transition-state theory on r2SCAN+rVV10 gives the reaction Mo(PhEt)2 → Mo(PhEt)* + PhEt (Mo(PhEt)2 = bis(ethylbenzene)molybdenum) on bare a-HfO2 (surface cell area 1.19 nm², p = 10 Pa) (remark: this method missed its lab check on sticking probabilities; a higher saddle may lie on the way; a lower path may exist; an unconfirmed saddle; an upper limit; one patch of a glass that a learned potential made) a log10 of the reactive sticking coefficient at 250 °C of -8.3. transition-state theory on rev-vdW-DF2//r2SCAN+rVV10 predicts that the reaction Ru(tmm)(CO)3 → Ru(tmm)(CO)2* + CO* (Ru(tmm)(CO)3 = tricarbonyl(trimethylenemethane)ruthenium) at a full inhibitor layer of butanoic acid (bound by nPrCOOH → C4H7O2* + ½ H2; 6.1 per nm²) on clean copper (111) surface (surface cell area 1.48 nm², p = 10 Pa) (remark: not checked against measurements; a higher saddle may lie on the way; a product has no bond to the surface, and might desorb; a surface atom is drawn up, over an unknown barrier; an unconfirmed saddle; the inhibitors move aside, over an unknown barrier; the product can fall back, so it assumes a further step that takes 1 s; with estimated vibrations) has a log10 of the site-normalized net reaction rate in s⁻¹ at 150 °C, with competing channels neglected of -41.1, a log10 of the site-normalized net reaction rate in s⁻¹ at 250 °C, with competing channels neglected of -35.8 and a log10 of the site-normalized net reaction rate in s⁻¹ at 350 °C, with competing channels neglected of -32.1. r2SCAN+rVV10 gives the reaction C5H13O3Si* + H2 → C5H14O3Si + H* at a full inhibitor layer of trimethoxy(propyl)silane (bound by Si(nPr)(OMe)3 + H* → SiC5H13O2* + CH4O; 1.8 per nm²) on TiN(111) covered by a complete O layer continuing the N sublattice, with H on one third of the O atoms (1.62 nm² supercell) (remark: this method missed its lab check on layers' densities and losses) a ΔE‡ (from the adsorbed state) of 2.51 eV, a transition-state level, with the zero of energy at the separated reactants of 2.39 eV, an adsorbed-product state energy with respect to the isolated reactants of 1.31 eV, a reaction energy to the fully separated products, referenced to the separated reactants of 2.56 eV and a desorption energy of the gaseous by-product of 1.25 eV. r2SCAN+rVV10 predicts that the reaction O-H* + Cu(hfac)2 → O-Cu(hfac)* + Hhfac (Cu(hfac)2 = bis(hexafluoroacetylacetonato)copper) at a full inhibitor layer of (dimethylamino)trimethylsilane (bound by SiMe3(NMe2) + H* → SiC3H9* + C2H7N; 2.8 per nm²) on OH-terminated amorphous SiO2 (4.1 OH nm⁻²) (1.45 nm² supercell) (remark: not checked against measurements; crowded by its periodic images; one patch of a glass that a learned potential made; the slab has a lower form) has a ΔE‡ (from the adsorbed state) of 2.17 eV.